| Formula | System | Theory | Remark | C-C distance in the transition state (breaking bond) [Å] | Magnitude of the transition state's imaginary frequency (rigid slab) [cm-1] | Net Bader charge on the adsorbate in the transition state [e] | Zero-point correction to the forward barrier [eV] |
|---|---|---|---|---|---|---|---|
| reaction CHC* → CH* + C* on Sc/Si-terminated ScSi(010) (axes c < a < b) | - | rev-vdW-DF2 | - | 2.33 | 300 | -3.06 | -0.07 |
| reaction cyclo[C(CHC)CCCHCH]* → cyclo[CCCCHCH]* + CHC* on Ru(10-15) precovered with 8.9 O per nm² | periodic surface cell of 1.35 square nanometres | rev-vdW-DF2 | the layer rearranges into a higher form than its reference, and a lower one may exist; the search may have missed a lower arrangement of the layer | 2.06 | 475 | -1.28 | -0.10 |
| CH₂CC* → CH₂* + C2* on Si/Ti-terminated Ti₅Si₃(0001) | - | rev-vdW-DF2 | the program warned about an electronic state | 2.09 | 312 | -2.71 | -0.07 |
| CHCCHCC(ads) → CHCC(ads) + CHC(ads) on NiAl(100) with Al termination | - | rev-vdW-DF2 | the barrier may be too low, as DFT didn't follow the whole path | 2.31 | 234 | -4.16 | -0.07 |
| the reaction C2H6* → 2 CH3* on Al-terminated Ni2Al3(10-11) | - | rev-vdW-DF2 | - | 2.29 | 668 | -0.44 | -0.16 |
| scission of surface-bound CCO into surface-bound CO and a carbon adatom on Ir(100) | - | rev-vdW-DF2 | - | 1.79 | 530 | -0.59 | -0.07 |
| the reaction CH2CH* → CH2* + CH* on Co/Si-terminated CoSi2(110) | - | rev-vdW-DF2 | - | 2.06 | 376 | -1.66 | -0.07 |
| process *cyclo-C5H5 → *CHCHCHCHCH on the Pt(111) facet | - | rev-vdW-DF2 | - | 2.06 | 521 | 0.02 | -0.08 |
| the reaction cyclo[CCCCHCHCH]* → CCHCHCHCC* on Si/Ti-terminated C54-TiSi2(131) (axes a < b < c) | - | rev-vdW-DF2 | - | 1.99 | 318 | -3.22 | -0.10 |
| isomerization of cyclic C(CC)CCCHCH(ads) to CHCHC(CC)CC(ads) over Al/Ru-terminated RuAl (110) | - | rev-vdW-DF2 | - | 1.94 | 383 | -2.21 | -0.10 |
| CHCCH* → CHC* + CH* on Rh(100) | - | rev-vdW-DF2 | - | 1.79 | 479 | -0.62 | -0.07 |